Crystal	Case	Theory	Clamped-ion piezoelectric constant e33 [C/m²]	Relaxed-ion minus clamped-ion piezoelectric constant e33 [C/m²]	Elastic constant C33 without internal-strain relaxation [GPa]
wz-GaN:Ca,Si with 16.7% Ca and 16.7% Si as percentages of all cation sites	(0001) film, 0% biaxial strain, one Ga₃₂Ca₈Si₈N₄₈ SQS, single-domain	r2SCAN+rVV10	-0.74	1.48	412
non-centrosymmetric orthorhombic Pca21 HfO₂ co-substituted with N on 1.56% of the anion positions and H on 1.56% of the anion positions	fully relaxed Hf₃₂O₆₂NH supercell, single-domain, x_1 along the long axis and x_3 along P, with P referenced to fluorite	r2SCAN+rVV10	0.62	-1.83	454
polar orthorhombic (Pca21) Hf0.5Zr0.5O2 with N on 3.12% of the anion sites and compensating vacancies on 1.56% of the O sites	(111) film at -2% biaxial strain, one quasi-random Hf16Zr16O61N2 cell, single domain, axis 1 the long one and 3 along the polarization as counted from fluorite	r2SCAN+rVV10	0.61	-2.12	463